First-principles data

ordered Sc0.75In0.25N (#47), +4.5% [100]/[010] shear strain / DFT (PBE) / energy relative to the unstrained structure 11.14 meV per atom / tangential stress 6.648 GPa
silver indium bismuth antimonide (Ag3In3BiSb) (#6) / LAK / calculated VBM–CBM gap 0.00 eV
lanthanum ruthenium silicide (LaRu3Si2) (#191), external pressure of 12 GPa / DFT (PBEsol) (remark: without LO-TO splitting) / top zone-centre optical mode 484 1/cm
VAl5 intermetallic (#167) / DFT (PBEsol) / DOS within ~0.4 eV of EF 0.389 states/eV per atom
SnTi2Sr2BaO9 (#156), +3% (11-20) biaxial strain / DFT (PBE) / cell parameter a 5.793 Å / unit cell dimension c 7.190 Å / mass per unit volume 5.458 g/cm^3 / average nearest-neighbor distance ⟨dNN⟩ 2.107 Å / shortest Ba–neighbor distance in the first coordination shell 2.800 Å / longest Ba bond length in the first coordination shell 3.102 Å
cesium manganese nickel oxide (Cs3Mn2NiO6) (#1) / DFT (r2SCAN) / total magnetic moment per atom 0.25 μ_B/atom
Au2In intermetallic (#139) / DFT (PBEsol) (remark: without LO-TO splitting) / top zone-centre optical mode 151 1/cm
GeBiSbTe4 (I-4m2) / DFT (PBEsol) / average volume per atom 31.6 Å³ per atom